Computed values

ωB97M-V/SMD//B3LYP-D4 with no outer waters run on aqueous conversion of [Sc(OH)(H2O)5]²⁺ (octahedral, singlet) to [Sc(OH)(H2O)7]²⁺ (dodecahedral, singlet), water in the balanced reaction taken as liquid (remark: not checked against measurements) finished: ΔG° at 25 °C = 27.8 kJ mol⁻¹
HSE06 run on diamond cubic Si (space group Fd-3m), As on Si's site next to interstitial N, charge +1, spin 1/2, about C1 symmetry (remark: this charge is never the stable one) finished: total spin population on the As atoms = 0.01 electrons, total spin population on the N atoms = 0.02 electrons, total spin population on the Si atoms = 0.97 electrons
PBEsol ΔSCF on r²SCAN+rVV10 geometries run on Ir(111), with a quarter layer of O in fcc hollows (2×2), O atom (in C5MoO5; bonded to C and Mo; one of 2 alike) of reacted Mo(CO)6 (split into C5MoO5 (on Ir and O) and CO (on Ir)), coverage 0.98 per nm² (remark: its lab check passed, but had no case like this; other products may be lower) finished: oxygen 1s electron binding energy below the Fermi level after calibration against a single experimental peak = 531.11 eV
rev-vdW-DF2//r²SCAN+rVV10 run on amorphous SiO2 with 4.1 F per nm², etch step (*O)2SiF2 + F(g) → (*O)SiF3 + *O• (F• breaking the Si-O back bond, from the Si side), at a site where one Si atom starts bonded to F at 1.56, F at 1.58, O at 1.60, O at 1.61 Å, 1.45 nm² cell (remark: r2SCAN+rVV10 missed its lab check on barriers; one patch of a glass that a learned potential made; one site of one small amorphous model; semilocal DFT tends to lower or remove radicals' barriers; the saddle covers only a later part of the step; the saddle covers only part of the step; the surface is metastable, as it has a lower form) finished: E_b,rev = 0.30 eV
RPBE//rev-vdW-DF2 run on (103) tetragonal Al3Ti surface (space group I4/mmm), outer planes as cut: Al/Al/Al/Ti at depths of 0.0/0.6/1.1/1.7 Å, axes: 3.8 × 3.8 × 8.6 Å (remark: not checked against measurements) finished: vacuum work function = 3.80 eV
LAK on r²SCAN geometries run on amorphous InGaZnO4 of low density (5.24 g/cm³), O atom (bonded to 1 In, 1 Ga and 1 Zn; 3.28 Å from the defect) at an O vacancy holding one H (charge -1; as H on metal; the missing O was bonded to 1 In and 2 Zn; nearest metals Zn at 1.9 Å, In at 2.4 Å, Zn at 2.8 Å, Ga at 3.2 Å and Ga at 3.4 Å) (remark: such values missed their lab check; a learned potential made the glass; metals trap two of the electrons, and in HSE06 such forms are almost never as stable as charge +1) finished: ¹⁷O quadrupolar coupling constant C_Q = 3.37 MHz
r2SCAN run on vacant Si site near the boundary between HfO2 and a Si(001) substrate, 4-fold Si-coordinated site in Si, 4.6 Å away from interface 1, where the upper Si(001) face meets HfO2 (remark: one site in one model; the defect moves or rebonds away from this site; not converged with the cell's size; the same calculation in HSE06 missed its lab check) finished: ε(0/-1) − E_VBM, Si = 0.63 eV
r²SCAN+rVV10 with HSE06 band edges run on cubic ordered In0.75Al0.25As (space group P-43m), yttrium replacing aluminum (Y_{Al}), atomically ordered alloy, each species in equilibrium with its pure elemental phase (remark: not checked against measurements) finished: ΔH_f (E_F = E_VBM + E_g/2) = -0.79 eV, energetically most favorable charge state, Fermi level halfway between VBM and CBM = 0.00 e
ωB97M(2)//PBE0-D3(BJ) run on gas-phase reaction ZrCl3(NHtBu) → ZrCl3(NH2) + Me2C=CH2 (remark: not checked against measurements) finished: ΔH‡_298K for a single step = 259.9 kJ mol⁻¹
HSE06 run on β-Ga2O3, cobalt replacing gallium (Co_{Ga}), charge -1, spin 3/2, on the Ga site with 6 O at a mean 2.00 Å, about Cs symmetry, nucleus: Ga with 4 O at 1.84 Å, 3.26 Å from the atom with the most spin finished: ⁶⁹Ga quadrupole coupling constant = -19.8 MHz, η_Q = 0.80, site spin magnetisation (Voronoi-cell integration) = 0.001 electrons, l = 1 component of the spin population in the atom's PAW sphere = 0.001 electrons
r²SCAN on r²SCAN+rVV10 geometries run on Si2N2O in the amorphous state, one Ar atom, bottleneck site of one cell, centred 1.97 Å from the nearest atom of the original gas-free glass, encircled by 6 Si, 2 N and 4 O ring atoms, nearest contact argon to nitrogen at 2.38 Å (remark: not checked against measurements; a learned potential made the glass) finished: E_a for permeation (highest transition state on the easiest route through the glass vs. the free gas) = 4.05 eV, migration barrier from the lowest-energy site to the highest saddle point on the most favorable path through the glass = 4.10 eV
LAK on r²SCAN geometries run on amorphous In-Zn oxide (In:Zn = 1:3), O atom (neighbours Zn at 1.98 Å (which has 3 O), Zn at 2.06 Å (4 O), In at 2.16 Å (5 O), Zn at 2.21 Å (4 O); 1.69 Å from the defect) at an O vacancy (charge +1; the missing O was bonded to 1 In and 3 Zn; nearest metals Zn at 1.6 Å, In at 2.1 Å, Zn at 2.1 Å, Zn at 2.5 Å and Zn at 3.1 Å) (remark: not checked against measurements; a learned potential made the glass; it may ionize in a larger cell; this form is never the stable one in HSE06) finished: oxygen-17 isotropic hyperfine coupling (HFC) = -69.1 MHz, smallest-magnitude principal value of the ¹⁷O hyperfine tensor = -60.0 MHz, oxygen-17 principal hyperfine parameter A of intermediate magnitude = -60.1 MHz, largest-magnitude principal value of the ¹⁷O hyperfine tensor = -87.1 MHz
r2SCAN run on non-crystalline In–Ga–Zn oxide with [In]:[Ga]:[Zn] = 2:1:2, O atom (neighbours Ga at 1.88 Å (which has 3 O), Ga at 1.88 Å (5 O), Zn at 2.32 Å (5 O), In at 2.51 Å (5 O); 3.17 Å from the defect) at an O vacancy (charge +1; the missing O was bonded to 1 In and 2 Ga; nearest metals Ga at 1.6 Å, Ga at 2.0 Å, In at 2.5 Å, Zn at 3.4 Å and Zn at 3.5 Å) (remark: not checked against measurements; a learned potential made the glass; the structure isn't a minimum in HSE06; it may ionize in a larger cell; this form is never the stable one in HSE06) finished: oxygen-17 isotropic hyperfine coupling (HFC) = -33.7 MHz, smallest-magnitude principal value of the ¹⁷O hyperfine tensor = -23.3 MHz, oxygen-17 principal hyperfine parameter A of intermediate magnitude = -23.6 MHz, largest-magnitude principal value of the ¹⁷O hyperfine tensor = -54.3 MHz
PBE0-D3(BJ)//ωB97X-D3(BJ) run on the gas-phase dissociative electron attachment e⁻ + HiPr-fmd → CH3CHNCHNHCH(CH3)2⁻ + CH3, parent molecule: N,N'-diisopropylformamidine (remark: not checked against measurements) finished: 0 K thermochemical threshold energy = 3.19 eV
transition-state theory on rev-vdW-DF2//r²SCAN+rVV10 run on bare W(110), methoxo(methyl)bis(methylcyclopentadienyl)hafnium adsorbed on a full inhibitor layer of ethanol (bound by EtOH → C2H5O* + ½ H2; 6.7 per nm²), less one molecule per cell,, 1.48 nm² cell, gas at 10 Pa (remark: not checked against measurements; the reference layer relaxed to a lower form; with estimated vibrations) finished: log10 θ_mol,eq (fractional, non-reactive) at 250 °C = -10.2
HSE06 on r²SCAN geometries run on cubic SiC (space group F-43m), (110) APB, translated parallel to the fault from the ideal position, stretched 2% along both in-plane axes (remark: not checked against measurements) finished: planar fault energy = 2013 mJ/m²